DFT results

Crystal  Symmetry  System  Method  Remark  Result
MnFePd<sub>2</sub>  P4/mmm  -  PET-OMat-S (machine-learned potential)  not the ground state  shear modulus (VRH average) 47.70 GPa; Young's modulus (Voigt–Reuss–Hill average) 127.0 GPa; elastic tensor component C<sub>11</sub> 156.1 GPa; elastic tensor component C<sub>12</sub> 88.23 GPa; elastic tensor component C<sub>13</sub> 121.5 GPa; elastic tensor component C<sub>33</sub> 178.9 GPa
tetragonal perovskite PTO  -  -1.6% uniaxial strain along [110]  GW (G0W0@LDA)  -  calculated bandgap energy 3.3 eV
ordered Sn<sub>0.5</sub>Ge<sub>0.5</sub>C<sub>7</sub>  P-4m2  -  HSE  -  calculated bandgap energy 2.7 eV
Hf<sub>5</sub>N<sub>5</sub>O<sub>2</sub>  C2/m  -1.5% uniaxial strain along [010], other dimensions held  vdW-DF2  -  DOS within ~0.4 eV of E<sub>F</sub> 0.114 states/eV per atom; strain energy per atom 4.467 meV atom⁻¹; σ<sub>uniaxial</sub> (tensile > 0) -7.552 GPa
Pd<sub>2</sub>Pt<sub>6</sub>GeSi<sub>7</sub>  Pm  on the lattice of Pd2Ni6GeSi7  GGA-PBEsol  -  DOS within ~0.4 eV of E<sub>F</sub> 0.224 states/eV per atom
GaAlNP  R3m  at 10 GPa  r²SCAN  -  volume change -6.839 %
KNi2Se2  I4/mmm  +2.4% biaxial strain in the (001) plane  LAK  -  DOS within ~0.2 eV of E<sub>F</sub> 1.032 states/eV per atom
HfO6RuSr2  C2/m, monoclinic  -  LAK  -  net spin moment 0.2 μ_B/atom